Computed values

1. cubic gallium phosphide, Sn_{P}, charge -1, atom: P with 4 Ga at 2.33 to 2.36 Å, 3.9 Å from the defect: PBEsol ΔSCF on r2SCAN geometries (remark: such values missed their lab check, which had only other elements; one k-point can split like atoms by about 0.3 eV) core-level P 2p binding-energy shift (relative to the perfect crystal) -0.31 eV
2. 4H-silicon carbide, P_{Si}–Ge_{Si}, 4H polytype, charge +1, on the Si site with 4 C at 1.89 to 1.90 Å and the Si site with 4 C at 1.88 to 1.89 Å, atom: P with 4 C at 1.81 to 1.82 Å, part of the defect: PBEsol ΔSCF on r2SCAN geometries (remark: such values missed their lab check, which had only other elements) core-level P 2p binding-energy shift (relative to P on Si's site at charge +1) -0.02 eV
3. zinc-blende cadmium telluride (space group F-43m, cubic), P_{Te}–Cl_{Te}, charge 0, atom: P with 4 Cd at 2.47 to 2.53 Å, part of the defect: PBEsol ΔSCF on r2SCAN geometries (remark: such values missed their lab check, which had only other elements) core-level P 2p binding-energy shift (relative to P on Te's site at charge -1) 0.33 eV